Calculations on TaNb₃Ir₈ [P1] with PBEsol+DMFT yield a max. long-lived d moment (PM state) of 0.084 Bohr magnetons, a largest instantaneous d-shell magnetic moment of 1.692 Bohr magnetons and a quasiparticle mass renormalisation of 1.022. Calculations on Rb₂VMnF₆ [Fm3̄m] with PBEsol+DMFT yield a max. long-lived d moment (PM state) of 4.920 Bohr magnetons and a largest instantaneous d-shell magnetic moment of 4.928 Bohr magnetons. With PBEsol+DMFT, we obtain for the Ti₄VGa₅ (110) surface [P4/mmm] (3.9 Å slab) a max. long-lived d moment (PM state) of 2.204 Bohr magnetons, a largest instantaneous d-shell magnetic moment of 2.792 Bohr magnetons and a quasiparticle mass renormalisation of 2.152. Calculations on FePt3Cu2 [Cmmm] with PBEsol+DMFT yield a max. long-lived d moment (PM state) of 2.778 Bohr magnetons and a largest instantaneous d-shell magnetic moment of 2.951 Bohr magnetons. Calculations on the (001) surface of IrCo2 [C2/m] (5.8 Å film) with PBEsol+DMFT yield a max. long-lived d moment (PM state) of 0.905 Bohr magnetons, a largest instantaneous d-shell magnetic moment of 1.683 Bohr magnetons and a quasiparticle mass renormalisation of 2.238. With PBEsol+DMFT, we obtain for MoAl₄ [I4/m] a max. long-lived d moment (PM state) of 0.190 Bohr magnetons, a largest instantaneous d-shell magnetic moment of 1.713 Bohr magnetons and a quasiparticle mass renormalisation of 1.102. With PBEsol+DMFT, we obtain for v_Zr[0] in HfZrVS₆ [R3] (cell size N_atoms = 36) a max. long-lived d moment (PM state) of 0.114 Bohr magnetons and a largest instantaneous d-shell magnetic moment of 1.723 Bohr magnetons. Calculations on LiNi14Au5 [I4/m] with PBEsol+DMFT yield a max. long-lived d moment (PM state) of 0.376 Bohr magnetons and a largest instantaneous d-shell magnetic moment of 1.024 Bohr magnetons. With PBEsol+DMFT, we obtain for Na₄AuCoO₅ [Cmcm] a max. long-lived d moment (PM state) of 3.668 Bohr magnetons and a largest instantaneous d-shell magnetic moment of 3.706 Bohr magnetons. Calculations on O_N in Co₃GaN [R3̄m] (substituted fraction x = 1/7) with PBEsol+DMFT yield a max. long-lived d moment (PM state) of 0.519 Bohr magnetons and a largest instantaneous d-shell magnetic moment of 1.494 Bohr magnetons. Calculations on Ti₂NiPtAl₁₀ [I4/mmm] with PBEsol+DMFT yield a max. long-lived d moment (PM state) of 0.215 Bohr magnetons, a largest instantaneous d-shell magnetic moment of 1.669 Bohr magnetons and a quasiparticle mass renormalisation of 1.120. With PBEsol+DMFT, we obtain for Ti_Ag in AgAlS₂ [P3m1] (substituted fraction x = 1/9) a max. long-lived d moment (PM state) of 2.676 Bohr magnetons and a largest instantaneous d-shell magnetic moment of 2.800 Bohr magnetons.